Computed values

The surface step with line direction [001] on the (110) plane of ruthenium aluminide (Pm-3m) (unreconstructed, one layer high, from the vicinal (210) surface with terraces 6.3 Å wide, lowest-energy edge termination in PBEsol at midway chemical potentials, whose least coordinated atom is Al with 8 neighbours, with 0.5 more Al atoms per period than the crystal and its terraces would have) was studied in DFT-PBEsol, where its lowering of the step energy by relaxation (per period) equals 156 meV, its number of missing neighbours per period (within 3.09 Å, beyond the terraces') equals 2, its step period equals 2.98 Å and its step height equals 2.11 Å.
Within DFT-PBEsol, the ledge along [01-1] characteristic of vicinal planes tilted towards (111) from the (211) face of molybdenum (Im-3m) (unreconstructed, one layer high, from the vicinal (322) surface with terraces 9.0 Å wide) is found to have a lowering of the step energy by relaxation (per period) of 105 meV, a number of missing neighbours per period (within 3.25 Å, beyond the terraces') of 1.33, a step period of 4.42 Å and a step height of 1.28 Å.
Within DFT-PBEsol, the close-packed B-type step (triangular microfacet) on the N-terminated (111) surface of titanium nitride (Fm-3m) (unreconstructed, one layer high, from the vicinal (331) surface with terraces 6.0 Å wide, lowest-energy edge termination in PBEsol at midway chemical potentials, whose least coordinated atom is N with 3 neighbours, with 0.67 fewer N atoms per period than the crystal and its terraces would have) is found to have a lowering of the step energy by relaxation (per period) of -1582 meV, a number of missing neighbours per period (within 2.53 Å, beyond the terraces') of 0.0, a step period of 2.98 Å and a step height of 2.43 Å.
The densely packed, square-faceted A step on the (111) facet of cobalt disilicide (fluorite structure, unreconstructed, terrace ending in a whole Si-Co-Si layer, one layer high, from the vicinal (113) surface with terraces 5.4 Å wide, second lowest-energy edge termination in PBEsol at midway chemical potentials, whose least coordinated atom is Si with 5 neighbours, stoichiometric) was studied in DFT-PBEsol, where its lowering of the step energy by relaxation (per period) equals 19 meV, its number of missing neighbours per period (within 2.76 Å, beyond the terraces') equals 2.67, its step period equals 3.76 Å and its step height equals 3.07 Å.
Within DFT-PBEsol, the A step (close-packed, with a square microfacet) on the (111) surface of NiSi2 (fluorite structure, unreconstructed, terrace ending in a whole Si-Ni-Si layer, one layer high, from the vicinal (335) surface with terraces 12.1 Å wide, second lowest-energy edge termination in PBEsol at midway chemical potentials, whose least coordinated atom is Si with 5 neighbours, with 1 more Si atom per period than the crystal and its terraces would have) is found to have a lowering of the step energy by relaxation (per period) of 162 meV, a number of missing neighbours per period (within 2.80 Å, beyond the terraces') of 2.67, a step period of 3.81 Å and a step height of 3.11 Å.
The surface step with line direction [0001] on the (10-10) plane of ruthenium (P63/mmc) (unreconstructed, terrace ending in a close pair of planes, one layer high, from the vicinal (6-1-50) surface with terraces 14.8 Å wide, second lowest-energy edge termination in PBEsol, whose least coordinated atom is Ru with 5 neighbours) was studied in DFT-PBEsol, where its lowering of the step energy by relaxation (per period) equals 386 meV, its number of missing neighbours per period (within 3.15 Å, beyond the terraces') equals 5, its step period equals 4.24 Å and its step height equals 2.33 Å.
Within DFT-PBEsol, the surface step with line direction [1-11] on the (110) plane of molybdenum disilicide (C11b structure, unreconstructed, one layer high, from the vicinal (2 1 -1) surface with terraces 5.9 Å wide, third lowest-energy edge termination in PBEsol at midway chemical potentials, whose least coordinated atom is Mo with 5 neighbours, with 1 fewer Si atom per period than the crystal and its terraces would have) is found to have a lowering of the step energy by relaxation (per period) of 187 meV, a number of missing neighbours per period (within 3.13 Å, beyond the terraces') of 4, a step period of 4.52 Å and a step height of 2.26 Å.
Within DFT-PBEsol, the open step along [11-2] on the (111) surface of Al (Fm-3m) (unreconstructed, one layer high, from the vicinal (465) surface with terraces 14.2 Å wide) is found to have a lowering of the step energy by relaxation (per period) of 89 meV, a number of missing neighbours per period (within 3.41 Å, beyond the terraces') of 4, a step period of 4.92 Å and a step height of 2.32 Å.
The surface step with line direction [1-12] on the (110) plane of copper (Fm-3m) (unreconstructed, one layer high, from the vicinal (7 5 -1) surface with terraces 6.2 Å wide) was studied in DFT-PBEsol, where its lowering of the step energy by relaxation (per period) equals 15 meV, its number of missing neighbours per period (within 3.03 Å, beyond the terraces') equals 1, its step period equals 4.37 Å and its step height equals 1.26 Å.
Within DFT-PBEsol, the surface step with line direction [001] on the (110) plane of tungsten disilicide (C11b structure, unreconstructed, one layer high, from the vicinal (210) surface with terraces 6.8 Å wide) is found to have a lowering of the step energy by relaxation (per period) of 127 meV, a number of missing neighbours per period (within 3.13 Å, beyond the terraces') of 6, a step period of 7.82 Å and a step height of 2.27 Å.